First-principles data

BiCoCsO$_4$ [P6$_3$] by r2SCAN+U → maximum on-site magnetic moment 2.43 Bohr magnetons, magnetisation μ$_{0M}$ 0.00 T, energy of the lowest non-ferromagnetic order relative to the ferromagnetic state -8.1 meV per magnetic atom
Ca4FeO5 [R-3m] by r2SCAN+U+rVV10 → formation energy per atom -2.91 eV per atom
Cs$_2$F$_6$Hg$_3$ [I4/mmm] by r²SCAN → magnetic moment per atom 0.00 μB per atom
AuCd2 [Fm-3m] by r²SCAN → formation energy per atom -0.19 eV per atom
Ga$_{12}$IrY$_4$ [Im$\bar{3}$m] by r²SCAN → magnetic moment per atom 0.00 μB per atom
CsMnP [P4/nmm] by r²SCAN → formation energy per atom -0.66 eV per atom
GaGd$_2$Ge$_2$ [P4/mbm] by r²SCAN → mass density 7.94 g/cc, atomization energy per atom 4.48 eV per atom, total DOS at the Fermi energy 0.471 per eV per atom
NaLi2NbO4 [Pc] by HSE06 → magnetic moment per atom 0.00 μB per atom
O$_{10}$Pm$_6$ [C2/m] by r²SCAN (remark: 4f levels left out) → computed energy gap 3.83 eV
Mn2GeAs [P-6m2] by r²SCAN → maximum on-site magnetic moment 3.49 Bohr magnetons, magnetisation μ$_{0M}$ 1.16 T, magnitude of the spin polarisation of the Fermi-level density of states 3 %, energy of the lowest non-ferromagnetic order relative to the ferromagnetic state 6.2 meV per magnetic atom
Pb3CdO4Br2 [I-4m2] by HSE06 → computed energy gap 1.19 eV
AsBH$_2$ [P2$_1$3], start: r²SCAN by G0W0 from r2SCAN → minimum direct gap from r²SCAN-based G₀W₀ 4.80 eV, difference between the direct and fundamental band gaps (G0W0 from r2SCAN) 0.00 eV